| Crystal | Symmetry | Case | Functional | Remark | Result |
|---|---|---|---|---|---|
| HfTaS2Se2 | P3m1, #156 | P replacing S (next to 3 Hf), 1 out of 8 | rev-vdW-DF2 | - | density of states within about 0.4 eV of the Fermi energy 0.373 states/eV per atom |
| tungsten diphosphide | C2/m, #12 | Ag replacing W, doped with 16.7% silver | r2SCAN+SOC | - | density of states within about 0.4 eV of the Fermi energy 0.333 states/eV per atom |
| V2Fe3Ge | P63/mmc, #194 | - | DFT-LDA | - | density of states within about 0.4 eV of the Fermi energy 1.166 states/eV per atom; electron spin polarization in an energy window around E_F 8.46 %; largest local spin magnetic moment μ_spin 1.605 Bohr magnetons |
| NbCr2 | I41/amd, #141 | - | AM05 | - | density of states within about 0.4 eV of the Fermi energy 1.128 states/eV per atom |
| Mn23C6 | Fm-3m | Cu substituting for Mn (12-fold site), 1 in 23 | GGA-PBEsol | doubtful | density of states within about 0.4 eV of the Fermi energy 1.039 states/eV per atom; electron spin polarization in an energy window around E_F 2.69 %; total spin moment per cell 8.928 Bohr magnetons; largest local spin magnetic moment μ_spin 1.539 Bohr magnetons |
| TiVMo2N4 | P-6m2, #187 | C replacing N (next to 3 Mo and 3 V), 1 out of 16 | r2SCAN+SOC | - | density of states within about 0.4 eV of the Fermi energy 0.391 states/eV per atom |
| NbRhCoGa | F-43m, #216 | Sn replacing Ga, 1 out of 8 | GGA-PBEsol | - | density of states within about 0.4 eV of the Fermi energy 0.681 states/eV per atom; electron spin polarization in an energy window around E_F -16.50 %; total spin moment per cell 15.32 Bohr magnetons; largest local spin magnetic moment μ_spin 1.388 Bohr magnetons |
| Ir5Rh3 | Cmmm, #65 | Pt replacing Rh (next to 10 Ir and 2 Rh), 1 out of 12 | r²SCAN | - | density of states within about 0.4 eV of the Fermi energy 1.065 states/eV per atom |
| ZrMoN2 | R-3 | neutral Mo vacancy (site 1 of 2), 48-atom cell | WC | - | density of states within about 0.4 eV of the Fermi energy 0.333 states/eV per atom |
| Sr2Ga3 | C2/c, #15 | Al replacing Ga (site 3 of 3), 1 out of 18 | HSE12s | - | density of states within about 0.4 eV of the Fermi energy 0.489 states/eV per atom |
| SrRuSn3 | I4mm, #107 | Al replacing Sn (6-fold site), 1 out of 15 | HSE | doubtful: the cells may differ in a second way, such as a distortion that only some of them made, so their differences needn't come from the stated change | density of states within about 0.4 eV of the Fermi energy 0.445 states/eV per atom |
| La6BiAs3Te2 | P-1, #2 | K replacing La (next to 3 As, 2 Bi and 1 Te), 1 out of 18 | GGA-PBEsol | - | density of states within about 0.4 eV of the Fermi energy 0.318 states/eV per atom |
| Ti2NiB2 | P4/mbm, #127 | Pd replacing Ni, 1 out of 8 | r²SCAN | - | density of states within about 0.4 eV of the Fermi energy 0.566 states/eV per atom |
| Ta3B2 | P4/mbm, #127 | Ir replacing Ta (6-fold site), 1 out of 18 | r²SCAN | - | density of states within about 0.4 eV of the Fermi energy 0.266 states/eV per atom |
| NbMoS2Se2 | P-6m2 | - | GFN1-xTB (tight binding) | doubtful: it relaxed to a cell whose proportions differ from the given one's by over 8% | density of states within about 0.4 eV of the Fermi energy 0.665 states/eV per atom |
| Sn3Si2 | Imm2, #44 | - | GGA-PBEsol | - | density of states within about 0.4 eV of the Fermi energy 0.095 states/eV per atom |